Computed values

Formula, Space group, System, expt., Theory, Result
Hf5ScN6(10-1) surface, #12, -, -, DFT-r2SCAN, electron work function 1.98 eV
Ga3Co6Mn6Ge, #160, -, -, DFT-r2SCAN, bulk modulus B_0 146 GPa
BaPo, Fm-3m, -, -, DFT-HSE06, computed E_g^dir 2.59 eV; computed band-gap energy (incl. SOC) 1.31 eV
Sr3Y4O9, R3, -, -, r²SCAN+rVV10, heat of formation -3.52 eV/atom
spinel Cr2CdS4, -, -, "density 4.23 g/cm³ (spinel, experimental density)", DFT-r2SCAN, crystallographic density D_x 4.21 g/cm3; energy above the convex hull of competing phases -38 meV/atom; cohesive energy (E_coh) 3.85 eV/atom
SmCrTeO6, P-31c, -, -, PBE0, V/N 12.7 Å3/atom
ZrLiAs, #129, -, -, DFT-r2SCAN, bulk modulus B_0 90 GPa
TaNiO4, #65, -, -, DFT-r2SCAN, V/N 10.7 Å3/atom
TiSe, #62, -, -, DFT-r2SCAN, crystallographic density D_x 5.95 g/cm3; energy above the convex hull of competing phases 13 meV/atom; density of states at the Fermi energy 0.25 per eV per atom
MgKSb, #129, -, -, r²SCAN+rVV10, computed energy gap 1.72 eV
Ga3BN4, Cm, (11-1) surface, -, DFT-r2SCAN, surface formation energy 1.39 J m⁻²
C49-TiSi2(151) surface, -, -, -, DFT-r2SCAN, surface formation energy 1.75 J m⁻²